[phonons alone in PBEsol, at 300 K] CdZr₂ (No. 139): electron mean free path λ (300 K) = 5.5 nm
[PBEsol, from the optical spectrum] Li₃O₅Ti₂ (No. 12), wavelength: 633, thickness: 200: ωp,intra = 2.61 eV
[HSE] Br₄Hg₇ (No. 12): calculated band-gap energy = 1.1 eV
[r²SCAN] CaCd₃Ge₄P₈ (No. 81): calculated band-gap energy = 1.3 eV
[r²SCAN] Na2BH4 (P21/m): enthalpy of formation = -0.3 eV/atom
[r²SCAN] PdAg2Cd (P4/mmm): mass per unit volume = 10.57 g/cm³, energy above the convex hull of competing phases = 23 meV atom⁻¹, cohesion energy = 2.93 eV/atom, density of states at the Fermi energy = 0.28 per eV per atom
[r²SCAN+rVV10] Ca3AsBr3 (Pm-3m): magnetization M = 0.0 Bohr magnetons per atom
[r²SCAN] MgS₂ (No. 205): mass per unit volume = 2.58 g/cm³, energy above the convex hull of competing phases = 5 meV atom⁻¹, cohesion energy = 3.65 eV/atom
[r²SCAN+rVV10] Br₆Pb₄Te (No. 8): magnetization M = 0.0 Bohr magnetons per atom
[linear response in PBEsol] Be₂PdRu₂ (No. 139): electron-phonon interaction constant λ = 0.46
[phonons alone in r²SCAN, at 300 K] AlCV₂ MAX phase (No. 194): electronic mean free path ℓ at T = 300 K calculated with r²SCAN = 7.0 nm
[r²SCAN+rVV10] CaS₄Sb₂ (No. 166): me* = 0.34 m₀
[r²SCAN+D4] ClF₆HSi (No. 1): enthalpy of formation = -2.3 eV/atom
[r²SCAN+rVV10] PdPt₂Sn₃Zr₃ (No. 156): mass per unit volume = 9.74 g/cm³, energy above the convex hull of competing phases = 0 meV atom⁻¹, cohesion energy = 6.06 eV/atom
[r²SCAN+rVV10] CuK₂Sb (No. 63): magnetization M = 0.0 Bohr magnetons per atom
[HSE] GeO₆SbY (No. 8): calculated smallest direct gap = 4.94 eV, mass per unit volume = 5.54 g/cm³, energy above the convex hull of competing phases = 75 meV atom⁻¹